{"compound": "wurtzite ZnO(101̄0) bearing 11.9 F per nm² after fluorination", "system": "surface Zn atom (bonded to 2 F and O, and to Cl of the adsorbate; 0.1 Å below the adsorbate-free surface's top heavy atom; one of 2 alike) beside reacted SiHCl3 (split into Cl2HSi (on O) and Cl (on Zn)), coverage 0.75 per nm²", "method": "r2SCAN ΔSCF on r2SCAN+rVV10 geometries", "remark": "its lab check passed, but had no case like this; the surface is metastable, as it has a lower form; other products may be lower", "core-level Zn 2p3/2 binding-energy shift (relative to the substrate's own line) [eV]": 0.84, "initial-state part of the Zn 2p3/2 shift (relative to the substrate's own line) [eV]": 0.09, "final-state (screening) part of the Zn 2p3/2 shift (relative to the substrate's own line) [eV]": 0.75}
{"compound": "HfSi2", "space_group": "Cmcm", "system": "C49 structure, axes c < a < b, in tension along [100], other stresses relaxed", "method": "r2SCAN", "remark": "past the first instability in r2SCAN", "transverse strain (perpendicular to the load and to [010], at 25% tensile strain) [%]": -5.2}
{"compound": "amorphous In-Ga-Zn-O (In:Ga:Zn = 1:3:2)", "system": "Ga atom (bonded to 4 O; 3.62 Å from the defect) at an O vacancy holding one H (charge +1; as H on metal; the missing O was bonded to 2 Ga and 2 Zn; nearest metals Zn at 1.7 Å, Ga at 1.9 Å, Ga at 2.3 Å, Zn at 2.4 Å and Ga at 3.4 Å)", "method": "LAK on r2SCAN geometries", "remark": "such values missed their lab check; a learned potential made the glass", "quadrupole coupling C_Q of ⁷¹Ga [MHz]": 7.7}
{"compound": "a 3-atom Co cluster on bare monoclinic WO3(001)", "system": "lowest form found, unreacted with the surface", "method": "r2SCAN+rVV10", "remark": "this method missed its lab check; may include a change of the surface itself; an atom lies within the surface", "binding energy per atom against isolated adatoms (positive if bound) [eV]": -0.55, "energy to detach one atom as an isolated adatom [eV]": -0.68}
{"compound": "gaseous SnMeI", "system": "name: iodo(methyl)tin", "method": "G0W0@ωB97X-D3(BJ)//ωB97X-D3(BJ)", "binding energy of occupied level 1 (counted from the highest, with levels of like energy grouped) [eV]": 8.5}
{"compound": "Co(0001) with a terrace F coverage of 1.2 nm⁻²", "system": "etch step *CoF + *F → CoF2(g) (the Co is an adatom, and takes F from the terrace), 0.84 nm² cell", "method": "rev-vdW-DF2//r2SCAN+rVV10", "remark": "not checked against measurements; the open-shell product is less sure", "overall barrier (largest rise from any state to a later one, desorption included) [eV]": 2.64}
{"compound": "beta-gallium oxide", "space_group": "C2/m", "system": "beryllium substitutional on gallium complexed with a zirconium substitutional on gallium (BeGa–ZrGa), charge +1, spin 1/2, on the Ga site with 4 O at a mean 1.84 Å and the Ga site with 6 O at a mean 2.00 Å, about C1 symmetry, nucleus: O with 1 Be at 1.60 Å and 2 Ga at 1.83 to 1.94 Å, 2.66 Å from the atom with the most spin", "method": "r2SCAN on HSE06 geometries", "quadrupole coupling eQVzz/h of ¹⁷O [MHz]": 5.04, "net spin on the atom (in its Voronoi cell) [electrons]": 0.044}
{"compound": "bare surface of noncrystalline Al₂O₃", "system": "etch step *AlBr2 + HBr(g) → *AlBr2-Br + H (on 1 Br) (HBr splitting its H-Br bond; once the site has reacted with 2 HBr), at a site with one Al that starts bonded to O at 1.70, O at 1.78, O at 1.83 and Br at 2.29 Å, 1.11 nm² cell", "method": "r2SCAN+rVV10", "remark": "one patch of a glass that a learned potential made; the product is barely a minimum; the reference surface relaxed to a lower form; the site starts with other ligands than the equation's", "length of the new Al-Br bond in the product [Å]": 2.65}
{"compound": "zinc-blende SiGe", "space_group": "F4̄3m", "system": "palladium substitutional on silicon (PdSi), an ordered alloy, charge -1, spin 1/2, about C1 symmetry, nucleus: Ge with 3 Si at 2.38 to 2.41 Å and 1 Pd at 2.42 Å, 2.42 Å from the atom with the most spin", "method": "r2SCAN on HSE06 geometries", "remark": "not the lowest state that a search found; the ground state is unsure; sensitive to the k-mesh; rough, as it's sensitive to the k-mesh; the isotropic part lacks core polarization", "isotropic ⁷³Ge hyperfine coupling a [MHz]": -90.6, "axial ⁷³Ge hyperfine coupling b (A∥ = a + 2b) [MHz]": -9.30}
{"compound": "amorphous In-Ga-Zn-O (In:Ga:Zn = 3:2:1)", "system": "O atom (bonded to 3 In and 1 Ga; 2.72 Å from the defect) at an O vacancy holding two H (charge +2; as one H on metal and a hydroxyl; the missing O was bonded to 2 In and 1 Ga; nearest metals In at 2.0 Å, In at 2.1 Å, Ga at 2.8 Å, Ga at 3.0 Å and Ga at 3.4 Å)", "method": "LAK on r2SCAN geometries", "remark": "such values missed their lab check; a learned potential made the glass; the sign means little, as η is near 1", "quadrupole coupling C_Q of ¹⁷O [MHz]": 1.15}
{"compound": "gaseous Se(SiH3)", "system": "name: (silyl)selenium", "method": "binary-encounter-Bethe (BEB) theory on G0W0 levels//ωB97X-D3(BJ)", "remark": "not checked against measurements", "total electron-impact ionization cross section at 70 eV [Å²]": 9.06, "total electron-impact ionization cross section at 100 eV [Å²]": 8.30, "total electron-impact ionization cross section at 200 eV [Å²]": 6.02, "total electron-impact ionization cross section at 500 eV [Å²]": 3.30, "total electron-impact ionization cross section at 1000 eV [Å²]": 1.94}
{"compound": "isolated Mo adatom on Ag(111) at an A step (square microfacet)", "method": "transition-state theory on r2SCAN+rVV10", "remark": "this method missed its lab check on barriers; the adatom is metastable, as it's lower once it enters or rearranges the surface; the prefactor is assumed, and may be tenfold off", "rate per path of descending the step by exchange (25 °C) [s⁻¹]": 3e+07, "rate per path of descending the step by exchange (100 °C) [s⁻¹]": 2.5e+08, "rate per path of descending the step by exchange (250 °C) [s⁻¹]": 2.8e+09, "rate per path of descending the step by exchange (400 °C) [s⁻¹]": 1.1e+10}
{"compound": "the reaction Ir(CH2CHCHCH2)(Cp)* → Ir(CH2CHCCH2)(Cp)* + H* on Ir(211) precovered with 7.7 NH per nm²", "system": "1.82 nm² cell", "method": "r2SCAN+rVV10//rev-vdW-DF2", "remark": "the same calculation in rev-vdW-DF2 missed its lab check on clean surfaces' barriers; the barrier may be too high, as the path starts above the reactants' lowest state", "activation barrier from the adsorbed reactant [eV]": 1.03}
{"compound": "the reaction TiCpCl3* → TiCpCl2* + Cl* on Al-terminated γ-TiAl(110) precovered with 7.3 CH3 per nm²", "system": "1.37 nm² cell", "method": "rev-vdW-DF2", "remark": "the surface itself rearranges; counts from the reactant's rearranged layer", "Ti-Cl distance in the transition state (breaking bond) [Å]": 2.88, "magnitude of the transition state's imaginary frequency (rigid slab) [cm-1]": 89, "net Bader charge on the adsorbate in the transition state [e]": -1.26, "zero-point correction to the forward barrier [eV]": -0.01}
{"compound": "trinickel aluminide (Ni₃Al)", "space_group": "Pm3̄m", "system": "anti-site disordering, long-range order parameter 0.74, where 1 is ordered and 0 random, begun with parallel moments", "method": "LDA on PBEsol geometries", "remark": "any ferromagnetism of this host is weak, and may not be real", "mean size of an atom's magnetic moment [μB]": 0.08, "largest size of an atom's magnetic moment [μB]": 0.38}
{"compound": "amorphous In-Ga-Zn-O (In:Ga:Zn = 1:2:1)", "system": "O atom (bonded to 2 Ga and 1 Zn; 3.11 Å from the defect) at an O vacancy with one H 3.5 Å away (charge -1; as H on metal; the missing O was bonded to 1 In and 2 Ga; the metals nearest to the vacant site are In at 1.5 Å, Ga at 1.7 Å, In at 2.6 Å, Ga at 2.9 Å and Ga at 3.2 Å)", "method": "r2SCAN", "remark": "not checked against measurements; a learned potential made the glass; metals trap two of the electrons, and in HSE06 such forms are almost never as stable as charge +1; without the cell's charged background, about 0.2 eV higher per unit of positive charge; with the core hole its sign may differ", "initial-state O 1s binding-energy shift (relative to its element's mean in the defect-free film) [eV]": -0.69, "initial-state O 1s binding-energy shift (relative to the same atom without the defect) [eV]": -0.69}